Computed values

PbCdTl2S4 (P4_2/mcm) | r2SCAN meta-GGA | density of electronic states g(E) within roughly 0.4 eV on either side of the Fermi level 0.394 states/eV per atom | configurational energy (I-42m ordering taken as zero) 89.41 meV atom⁻¹
Sn2Ta2Se7Te (Pm) | HSE06+D3(BJ) | density of electronic states g(E) within roughly 0.4 eV on either side of the Fermi level 0.287 states/eV per atom